Simulation summary

We ran DFT (r2SCAN) on orthorhombic Ti2AuN (space group Cmcm, #63) and found that its mean Bader atomic volume of titanium is 9.7 Å3, its mean Bader atomic volume of gold is 22.3 Å3 and its mean Bader atomic volume of nitrogen is 11.4 Å3.